formula & space group & system & theory & remark & work function Φ [eV] & measured \\
\hline
Au & - & (111) film, ~12 Å thick, outermost Au replaced by Ag & PBE & - & 4.56 & - \\
(001) orthorhombic SrCuO₂ surface & - & film thickness 6.0 Å & PBE & - & 3.43 & - \\
Pt4GeSi & C2/m & (010) surface, 6.0 Å film & PBE & - & 4.93 & - \\
CuBi2 & I4/mcm & (101) surface, 11.0 Å film & LDA & - & 4.30 & - \\
L12 TiZn3 & Pm-3m & (111) surface, 4.5 Å film & PBEsol & - & 4.46 & - \\
GeC & R-3m & (11-20) surface, 8.1 Å film & PBE & - & 4.53 & - \\
(010) NiSi surface & Pmmn & film thickness 11.4 Å & PBEsol & - & 4.99 & NiSi (Pnma): work function = 4.84 eV (approximate value) \\
TiCoCuAl & P4mm & (110) surface, 5.9 Å film & PBE & - & 4.22 & - \\
(100) TiCoNiSi₆ surface & I4mm & film thickness 5.4 Å & LDA & - & 4.83 & - \\
(010) RuCuBC surface & Amm2 & film thickness 5.3 Å & r2SCAN & - & 4.98 & - \\
(101̄0) TaNb₂N₃ surface & R32 & film thickness 4.4 Å & PBE & - & 3.92 & - \\
(001) Fe₂CoPt surface & Cmcm & film thickness 8.1 Å & r2SCAN & - & 4.83 & - \\
(110) CrSi₂ surface & I4/mmm & film thickness 10.9 Å & PBE & doubtful & 4.22 & CrSi2 (C40, P6222): work function = 3.9 eV \\
TaMo3Se5S3 & - & sheet & r2SCAN & doubtful & 5.65 & - \\
CrB & - & (001) film, ~9 Å thick, outermost Cr replaced by W & optB86b-vdW & - & 4.63 & - \\
(112̄0) WMoN₂ surface & P3m1 & film thickness 8.7 Å & PBE & - & 4.20 & - \\
(010) TiNbGe₄ surface & Amm2 & film thickness 5.6 Å & PBE & - & 4.44 & - \\
(010) Ti₃CrN₄ surface & C2/m & film thickness 5.9 Å & PBEsol & - & 3.70 & - \\
(001) FeB-type TiSi surface & Pnma & film thickness 10.0 Å & PBEsol & - & 4.14 & - \\
(010) Ba₂SrSi₆ surface & C2/m & film thickness 4.0 Å & PBEsol & - & 3.59 & - \\
CuSe & Pmmn & sheet, 1 ML & PBE+D3 & - & 4.87 & - \\
YGa₂ & - & (11-20) film, ~8 Å thick, outermost Ga replaced by Li & PBE & - & 3.44 & - \\
(100) CoPdGeSi surface & P2₁ & film thickness 4.7 Å & PBE & - & 4.58 & - \\
(100) PdNiSn₂ surface & Pmn2₁ & film thickness 7.7 Å & PBEsol & - & 4.44 & - \\